Calculated properties

According to r2SCAN+D3(BJ), V2MoTe6 (space group C2/m) has a density of states within about 0.2 eV of the Fermi level of 0.345 states/eV per atom.
According to HSE, the (112̄0) surface of trigonal intermetallic RuNi (space group P3m1) (6.6 Å film) has a density of states within about 0.2 eV of the Fermi level of 0.794 states/eV per atom.
According to r2SCAN+SOC, the (001) surface of orthorhombic intermetallic Ir₂Ni (space group Pnma) (3.9 Å film) has a density of states within about 0.2 eV of the Fermi level of 0.993 states/eV per atom, a largest spin moment on one atom of 0.922 μB and a largest orbital moment on one atom, in size of 0.056 μB.
At the r²SCAN level, the (010) surface of orthorhombic indium bismuth telluride (In₂BiTe) (space group Cmcm) (8.9 Å film) (remark: doubtful) shows a density of states within about 0.2 eV of the Fermi level of 0.370 states/eV per atom.
At the rev-vdW-DF2 level, tetragonal manganese nickel nitride (MnNiN₂) (space group I4̄2d) shows a density of states within about 0.2 eV of the Fermi level of 0.734 states/eV per atom.
According to GGA-PBEsol, tetragonal lanthanum ruthenium iron silicide (LaRuFeSi₂) (space group I4̄m2) has a density of states within about 0.2 eV of the Fermi level of 0.588 states/eV per atom, a shear modulus (Hill average) of 74.24 GPa, a Young's modulus (Hill average) of 187.4 GPa, an elastic constant C11 of 237.1 GPa, an elastic constant C12 of 119.3 GPa and an elastic constant C13 of 82.69 GPa.
According to GGA-PBEsol, a slab model of the (110) surface of intermetallic CaLaCuGa (about 10 Å thick, with Sr for the outermost Ca) has a density of states within about 0.2 eV of the Fermi level of 0.666 states/eV per atom.
According to HSE, tetragonal chromium cobalt boride (Cr₂CoB₂) (space group P4/mbm) has a density of states within about 0.2 eV of the Fermi level of 0.135 states/eV per atom, a spin polarisation near the Fermi level of 23.50 % and a largest spin moment on one atom of 1.961 μB.
According to LDA, SrNiGe2 (space group R-3m) has a density of states within about 0.2 eV of the Fermi level of 0.335 states/eV per atom and a mean Fermi velocity of 6.558 10⁵ m/s.
According to GGA-PBEsol, the (001) surface of IrCo4 (space group I4/mmm) (8.5 Å film) has a density of states within about 0.2 eV of the Fermi level of 1.480 states/eV per atom, a spin polarisation near the Fermi level of -29.45 % and a largest spin moment on one atom of 1.900 μB.
According to GGA-PBEsol, the (001) surface of tetragonal intermetallic Mn₄Al₃ (space group I4/mmm) (10.4 Å film) has a density of states within about 0.2 eV of the Fermi level of 0.983 states/eV per atom.
At the r2SCAN+rVV10 level, the (100) surface of VCoNi2Si5 (space group Imm2) (7.6 Å film) shows a density of states within about 0.2 eV of the Fermi level of 0.347 states/eV per atom.
According to r²SCAN, YHf2Rh3 (space group P4/mmm) has a density of states within about 0.2 eV of the Fermi level of 0.737 states/eV per atom.
According to r²SCAN, the (101) surface of tetragonal titanium rhodium antimonide (Ti₅RhSb₂) (space group I4/mcm) (4.6 Å film) has a density of states within about 0.2 eV of the Fermi level of 1.231 states/eV per atom.
According to GGA-PBEsol, a slab model of the (110) surface of intermetallic HfFeRhAl (about 9 Å thick) has a density of states within about 0.2 eV of the Fermi level of 0.682 states/eV per atom, a spin polarisation near the Fermi level of -42.90 % and a largest spin moment on one atom of 1.547 μB.
At the GGA-PBEsol level, the (101) surface of tetragonal intermetallic SrRuGa (space group P4/nmm) (15.1 Å film) shows a density of states within about 0.2 eV of the Fermi level of 0.607 states/eV per atom.